First-principles data

1. CaAu2Al(11-20) slab (R-3m), 6.7-Å-thick slab: HSEsol WF 3.18 eV
2. BaPtSn3 (I4mm), neutral platinum monovacancy (V_{Pt}), 25-site supercell, all Δμ = 0 relative to the elemental phases: r2SCAN defect formation energy 2.23 eV
3. V7Mo (R-3m): HSE06 (remark: doubtful: it relaxed to a cell whose proportions differ from the given one's by over 8%) D(E) averaged from about 0.4 eV below to about 0.4 eV above E_F 0.981 states/eV per atom
4. Ta4FeCo (I422), neutral tantalum on the iron site (Ta_{Fe}), 24-site supercell: HSE06 D(E) averaged from about 0.4 eV below to about 0.4 eV above E_F 0.641 states/eV per atom
5. YNiGa(010) slab (Pnma), 8.5-Å-thick slab: r2SCAN WF 3.74 eV
6. CaAg2Zn2(100) slab (I4/mmm), 6.3-Å-thick slab: PBEsol calculated energy band gap 0.00 eV
7. SrAl2H2(11-20) slab (P-3m1), 13.5-Å-thick slab: vdW-DF-C09 (remark: doubtful: it includes the strain energy of another functional's geometry) surface energy 1.36 J m⁻²
8. MgPb4S4Se (Imm2): PBEsol conduction-band effective mass 0.20 m₀